Simulation summary

| crystal | space group | system | theory | remark | result | measured |
|---|---|---|---|---|---|---|
| PtInF6 | C2/m | - | optB88-vdW | without LO-TO splitting | highest zone-center phonon frequency 498 cm-1 | - |
| BaEuH2Cl2 | Imma | - | HSE06 hybrid DFT | - | calculated band gap 2.73 eV | - |
| Pt5NiAs | Pmmm | Ga_{As}, sublattice concentration 1/4 | PBEsol+DMFT | - | largest lasting moment of a d shell in the paramagnet 0.521 μB; largest instantaneous moment of a d shell 1.065 μB | - |
| HfZrAu2Ge4 | P4mm | Va_{Hf} (q = 0), 32-site supercell, all Δμ = 0 relative to the elemental phases | r2SCAN meta-GGA | - | formation energy 2.97 eV | - |
| Mg3Y3Pd2Au | P-62m | - | PET-MAD-S 1.6 (machine-learned potential) | - | lowest optical phonon at the zone centre (negative if imaginary) 71.27 cm⁻¹ | - |
| Ti2MoSb | P4/mmm | (110) surface, thickness t = 4.8 Å | r2SCAN meta-GGA | - | mean distance to the nearest neighbour 2.595 Å; distance between the film's outermost nuclei 3.276 Å; shortest distance between two atoms 2.479 Å | - |
| La5FeAg2 | - | thin film exposing the (010) face, thickness: approx. 12 Å, indexing: ordered cell, substitution: Y for outermost La | HSE06 hybrid DFT | - | calculated band gap 0.00 eV | - |
| UMn4P2 | P42/mnm | (001) surface, thickness t = 7.1 Å | DFT-LDA | doubtful | work function 4.20 eV | - |
| V5S4 | I4/m | Sn substituting for V (7-fold site), 1 in 15 | GGA-PBEsol | - | density of states within about 0.4 eV of the Fermi level 0.691 states/eV per atom | - |
| Ca2Mg3Ga | R-3m | Ga_{Mg} (q = 0), 24-site supercell, all Δμ = 0 relative to the elemental phases | GGA-PBEsol | - | formation energy -0.65 eV | - |
| FePbO3 | R-3 | - | r²SCAN+rVV10 | - | net magnetic moment 0.40 μB/atom | - |
| PtCu3 | P63/mmc | (0001) surface, thickness t = 8.4 Å | MACE-MPA-0 (machine-learned potential) | - | surface energy 1.27 J/m2 | - |
| black P | Cmce | - | r²SCAN+rVV10 | - | density of states within about 0.4 eV of the Fermi level 0.038 states/eV per atom | - |
| rutile MgF2 | P42/mnm | - | SevenNet-l3i5 (machine-learned potential) | - | formation energy -3.57 eV/atom | formation enthalpy = -1124.2 kJ/mol, or -3.8839 eV/atom (298 K) |
| In8Ga4Sb9P3 | Fmm2 | - | DFT-LDA | - | calculated band gap 0.00 eV | - |
| Ta7Nb | I4/mmm | (100) surface, thickness t = 11.6 Å | r2SCAN meta-GGA | - | mean distance to the nearest neighbour 2.784 Å; distance between the film's outermost nuclei 9.191 Å; shortest distance between two atoms 2.747 Å | - |